reaction of the HF$_{2}$⁻ anion with WO$_{2}$(OH)–OWO$_{2}$OH (model compound for WO$_{3}$) that cleaves the W–O linkage in water, 3 additional explicit water molecules, 1 M etchant, pathway in which the metal first binds the incoming group by PBE0-D3(BJ)/SMD//B3LYP-D4 (remark: this method missed its lab check; includes the metal's uptake of water; the metal may hold too few waters; forms with a further bridge, which can be much lower, were left out) -> Gibbs energy of the product complex relative to the separated reactants (25 °C) -56.3 kJ/mol
HfSiO4 in I41/amd, Si on Hf's site next to a vacancy of Hf, charge -4, C2 symmetry, atom: the defect's Si, with 4 O as neighbours by r2SCAN meta-GGA -> single-atom (Einstein) wavenumber (stiffest axis, with all other atoms held) 762 cm-1, single-atom (Einstein) wavenumber (middle axis, with all other atoms held) 652 cm-1, single-atom (Einstein) wavenumber (softest axis, with all other atoms held) 555 cm-1
baddeleyite-type hafnium oxide, Nb dopant on a Hf site complexed with interstitial F, charge -1, spin 1/2, about C1 symmetry, nucleus: Nb with 7 O at 2.02 to 2.35 Å and 1 F at 2.50 Å, part of the defect and with the most spin by r2SCAN on HSE06 geometries (remark: transition-metal guests' couplings missed their lab check; the orbital term is left out, and may be large; in a test radical the isotropic part was over 25% off the all-electron value) -> axial ⁹³Nb hyperfine coupling b (A∥ = a + 2b) -84.9 MHz
elementary step CH$_{3}$CH$_{2}$I* → C$_{2}$H$_{5}$* + I* on O-covered Ru(0001) with 9.8 preadsorbed O atoms per nm², cell cross-section 1.02 nm^2 by rev-vdW-DF2 (remark: this method missed its lab check on clean surfaces' barriers; a structure isn't fully relaxed) -> activation barrier from the adsorbed reactant 0.70 eV, energy of the transition state less that on the clean surface, both relative to the gas 0.80 eV
(100)-oriented HfF$_{4}$ surface, reaction Hf* + 4 F* + 3 NH3(g) → Hf vacancy + HfF(NH2)3(g) + 3 HF(g) at a top Hf atom (originally bonded to 6 F), 1.52 nm^2 surface supercell by r2SCAN+rVV10 (remark: this method missed its lab check on which materials etch) -> overall reaction energy per atom removed 7.33 eV
layered hexagonal (held flat) AlN with Be on 16.7% of the cation sites and Ge on 16.7% of the cation sites, stress-free, one quasi-random Al32Be8Ge8N48 cell by r2SCAN+rVV10 -> effective coordination number of N 4.1, mean bond length of N 1.894 Å
aluminum- and titanium-doped Pca2_1 Hf$_{0.5}$Zr$_{0.5}$O$_{2}$ with the two dopants on 6.25% and 3.12% of the cation sites respectively and 1.56% of the O sites vacant for charge compensation, zero external stress, one Zr$_{15}$Hf$_{14}$Al$_{2}$TiO$_{63}$ SQS supercell, one domain, index 1 for the long axis and 3 for the polar axis, pointing along P relative to fluorite by HSE06 hybrid DFT (remark: not checked against measurements; uncertain, as one strain is very soft) -> piezoelectric constant d33 -1.6 pm/V, piezoelectric constant d31 -8.6 pm/V, piezoelectric constant d32 -1.9 pm/V, piezoelectric constant d15 -8.3 pm/V, piezoelectric constant d24 11.9 pm/V
amorphous SiO2 with 2.1 OSiMe3 and 2.1 OH per nm², O atom (in C11H20O2; bonded to C, and to Si of the surface; accepting an H bond from O) of reacted 2,2,6,6-tetramethyl-3,5-heptanedione (enol) (turned into C12H23O2 (with CH3 from the slab, on Si)), coverage 0.69 per nm² by r2SCAN ΔSCF on r2SCAN+rVV10 geometries (remark: its lab check passed, but had no case like this; one small patch, and a learned potential made the glass; the surface is metastable, as it has a lower form; other products may be lower) -> core-level O 1s binding energy (from the vacuum level of the adsorbate-free surface, calibrated to one measured line) 536.52 eV, core-level O 1s binding-energy shift (relative to the substrate's own line) -1.07 eV, initial-state part of the O 1s shift (relative to the substrate's own line) -0.71 eV, final-state (screening) part of the O 1s shift (relative to the substrate's own line) -0.36 eV
bare GaAs(110), surface Ga atom (bonded to 3 As, and to N of the adsorbate; 0.3 Å below the adsorbate-free surface's top heavy atom; one of 2 alike) beside intact adsorbed Hf(NMe2)4, coverage 0.74 per nm² by PBEsol ΔSCF on r2SCAN+rVV10 geometries (remark: its lab check passed, but had no case like this; its calibration, in a metal, may not carry over) -> core-level Ga 2p3/2 binding energy (from the vacuum level of the adsorbate-free surface, calibrated to one measured line) 1121.65 eV
Si0.5Ge0.5(100), with OH on each dimer's Si and H on its Ge, on alternate sides of the row, band of the symmetric Si-C stretch of CH3 bonded to Si (mixed with the symmetric Si-O stretch of O bonded to two Si; the lower in wavenumber of 2 such; one mode per cell) at the reacting site after the step O-H* + SiMe3(NMe2) → O-SiMe3* + HNMe2, 1.2 nm² cell by rev-vdW-DF2 (remark: one random arrangement of the alloy; the product may have lower forms) -> mean length of the stretching bonds 1.874 Å
antiferrodistortive strontium titanate, Cd dopant on a Ti site, charge -1, spin 1/2, about C1 symmetry, nucleus: Cd with 6 O at 2.14 to 2.22 Å, part of the defect, 4.38 Å from the atom with the most spin by DD-PBE0 on HSE06 geometries (remark: this charge is never the stable one; some of the distortion may be the host's own; the isotropic part lacks core polarization) -> isotropic ¹¹¹Cd hyperfine coupling a 62.2 MHz, axial ¹¹¹Cd hyperfine coupling b (A∥ = a + 2b) -19.0 MHz
near-interface Ge vacancy in GeO$_{2}$/Ge(001), 5.1 Å deep on the Ge side of interface 1, 4 Ge bonds at the site by HSE06 hybrid DFT (remark: one site in one model; not converged with the cell's size; this method missed its lab check; includes rebonding) -> vertical level above valence band of Ge (charge 0 to -1) 0.27 eV, relaxation energy after the vertical transition (charge 0 to -1) 0.12 eV, vertical level above valence band of Ge (charge -1 to 0) 0.00 eV, relaxation energy after the vertical transition (charge -1 to 0) 0.15 eV, mass-weighted displacement ΔQ between the charge states (0/-1) 5.1 amu^½ Å
the reaction IrCl3* → IrCl2* + Cl* on Ir(111) precovered with 7.8 CO per nm², 1.03 nm² cell by rev-vdW-DF2 (remark: the layer rearranges into a higher form than its reference, and a lower one may exist) -> Ir-Cl distance in the transition state (breaking bond) 2.91 Å, magnitude of the transition state's imaginary frequency (rigid slab) 112 cm-1, net Bader charge on the adsorbate in the transition state -0.47 e, zero-point correction to the forward barrier -0.01 eV
polar orthorhombic (Pca21) HfO2 with Ce on 12.5% of the cation sites, (001) film at 0% biaxial strain, one quasi-random Hf28Ce4O64 cell, lowest unconstrained path found for polarization reversal in 32 formula units by r2SCAN meta-GGA (remark: not checked against measurements) -> switching barrier 43.4 meV per formula unit
homogeneous gas-phase protolytic reaction between SiHClF$_{2}$ and HF producing SiHF$_{3}$ and HCl by CCSD(T)//ωB97X-D3(BJ) -> reaction enthalpy at 298 K -60.2 kJ/mol
Ti on Si's site near the interface of pseudomorphic Si0.75Ge0.25 on Si(001), 2.1 Å from the interface 1 plane, in Si$_{0.75}$Ge$_{0.25}$, coordinated to 4 Si by HSE06 hybrid DFT (remark: one site in one model) -> net spin moment (charge state -1) 1 μB, length of the Ti atom's shortest bond, to Si (charge state -1) 2.499 Å, intrinsic atomic orbital (IAO) charge of the Ti atom (charge state -1) 0.86 e, largest Hirshfeld spin of one atom, on Ti (charge state -1) 0.87 μB